Compound, System, Method, Remark, "log10 of the net rate per site in s⁻¹ at 150 °C, for this reaction in the absence of competing ones", "log10 of the net rate per site in s⁻¹ at 250 °C, for this reaction in the absence of competing ones", "log10 of the net rate per site in s⁻¹ at 350 °C, for this reaction in the absence of competing ones"
"SiOCH model surface of methylated a-SiO₂ (2.8 Si-CH₃/nm², 1.4 OH/nm²)", "reaction O-H* + Ru(EtCp)2 → O-Ru(EtCp)* + EtCpH (Ru(EtCp)2 = bis(ethylcyclopentadienyl)ruthenium) at a full inhibitor layer of HCOOH (bound by HCOOH + OH* → CHO2* + H2O; 1.4 per nm²), less one molecule per cell,, 1.45 nm² slab cell, gas phase at 10 Pa", transition-state theory on r2SCAN+rVV10, not checked against measurements; one patch of a glass that a learned potential made; the slab may have a lower form; with estimated vibrations, -25.4, -19.7, -16.1